FeB-type ZrGe by BEEF-vdW → density of states N(E) averaged over approximately EF ± 0.2 eV 0.252 states/eV per atom
K2CdCl4 (space group C2/m) by r2SCAN (remark: doubtful) → harmonic mean of the directional hole effective masses 1.416 mₑ